Calculated properties

r2SCAN+rVV10 gives Cd$_{3}$Sn [#221] a theoretical density of 8.28 g/cm³, a decomposition energy (negative if stable) of 82 meV per atom, a cohesive energy E$_{c}$ of 1.78 eV/atom and a Fermi-level density of states of 0.42 per eV per atom.
r2SCAN+D4, for the best-conducting or the mean polarisation predicts that Y$_{2}$NBrF [#164] has a ħω at interband Im ε = 1 (best-conducting or mean polarization) of 0.95 eV and a lowest plasmon energy for the most conductive or the average polarisation of 2.10 eV.
r2SCAN+rVV10 predicts that AgIn$_{2}$MoS$_{2}$ [#187] has a theoretical density of 6.63 g/cm³, a decomposition energy (negative if stable) of 102 meV per atom, a cohesive energy E$_{c}$ of 3.86 eV/atom and a Fermi-level density of states of 0.26 per eV per atom.
Boltzmann equation in PET-MAD, on a structure that the potential relaxed and DFT didn't gives PbPtO4 [Pnma] (temperature: 300) an average κ$_{L}$ at 300 K (MLIP, BTE) of 16.24 W/(m·K), a highest principal lattice thermal conductivity at 300 K from the Peierls–Boltzmann equation with a machine-learned force field of 34.98 W/(m·K), a smallest principal value of the MLIP-based BTE lattice thermal conductivity tensor at 300 K of 4.37 W/(m·K), an anisotropy factor κ$_{lat}$(max)/κ$_{lat}$(min) at T = 300 K from the BTE with MLIP force constants of 8.01, a directionally averaged lattice thermal conductivity κ$_{L}$ of the isotopically pure crystal at 300 K from the phonon BTE with an ML potential of 16.36 W/(m·K) and a mean ratio of phonon linewidth to phonon frequency at 300 K from the Boltzmann equation with MLIP force constants of 0.80 %.
r2SCAN meta-GGA predicts that Ba2HfO4 [I4/mmm] has a volume of 16.7 Å3/atom.
r2SCAN meta-GGA predicts that Fe$_{2}$Co$_{3}$ [#139] has a G-modulus of 121 GPa and a tensile modulus of 303 GPa.
AMSET without the carriers' screening of phonons (r2SCAN's bands fitted to HSE06's, with spin-orbit coupling) gives ilmenite-type CuVO$_{3}$ [#148] a μ$_{h}$ (AMSET, 600 K) of 1 cm² V⁻¹ s⁻¹, a maximum p-type power factor at 600 K from AMSET of 9.2 μW/(cm K²), an AMSET thermopower at 600 K for 10¹⁹ cm⁻³ hole doping of 637 μV K⁻¹, a maximum p-type thermoelectric figure of merit at 600 K (assumed κ$_{L}$) of 0.50, a μ$_{h}$ (AMSET, 600 K, second-best axis) of 1 cm² V⁻¹ s⁻¹ and a polar optical phonon scattering rate of holes in the pure crystal at 600 K of 157.7 per ps.
r2SCAN+U+rVV10 predicts that CuNi$_{4}$O$_{5}$ [#2] has a magnetic moment of 0.00 μB per atom.
HSEsol predicts that zinc-blende GeC [F-43m] has a computed E$_{g}$ of 2.32 eV.
r2SCAN+rVV10, harmonic gives AgRhS$_{2}$ [#166] (element: Ag) a r2SCAN frequency of the lowest optical mode at Γ (negative values denote imaginary frequencies) of 64 cm⁻¹, a highest optical phonon frequency at the Gamma point calculated with r2SCAN without LO/TO splitting of 405 cm⁻¹, an ω$_{min}$ at cell-doubling q-points (r2SCAN, negative if imaginary) of -22 cm⁻¹, a wavenumber of the largest imaginary mode at the r²SCAN level (written as negative, 0 if absent) of -22 cm⁻¹ and a highest phonon frequency calculated with r2SCAN of 419 cm⁻¹.
AMSET without the carriers' screening of phonons (r2SCAN's bands fitted to HSE06's, with spin-orbit coupling) gives YGeSbTe$_{4}$ [#62] (temperature: 900, bands: hse06, carriers: holes, doping: 19) an AMSET thermopower at 900 K for 10¹⁹ cm⁻³ hole doping of 317 μV K⁻¹, a maximum p-type power factor at 900 K from AMSET of 12.2 μW/(cm K²), a peak thermoelectric power factor (PF) for holes along the most favorable axis calculated with AMSET at 900 K of 23.0 μW/(cm K²), a best-to-worst-axis S²σ ratio at 900 K from AMSET, at the hole concentration that maximises the best-axis S²σ of 6.2 and a maximum p-type thermoelectric figure of merit at 900 K (assumed κ$_{L}$) of 0.77.
r2SCAN meta-GGA predicts that Fe$_{2}$CoNi [#123] has a volume of 11.4 Å3/atom.